Fm-3m CaO(100) on Cmc21 BaMgF4(010); r2SCAN+rVV10; ideal work of separation 0.520 J m⁻²; d$_{min}$ (film–substrate) 2.37 Å; interface dipole -0.273 eV
Ni$_3$Se$_2$(10-11) [R32]/SnO$_2$(100) [P4$_2$/mnm] junction, fit 2; r2SCAN+rVV10 (remark: this method failed a lab check: work of separation); ideal work of separation 0.622 J m⁻²
Fm-3m KCl(100) on P4mm BaTiO3(100); r2SCAN+rVV10; ideal work of separation 0.411 J m⁻²; d$_{min}$ (film–substrate) 2.61 Å; interface dipole -0.850 eV
Ag(110) [Fm-3m]/Sr$_3$BiN(110) [Pm-3m] junction; r2SCAN+rVV10 (remark: this method failed a lab check: work of separation); ideal work of separation 1.30 J m⁻²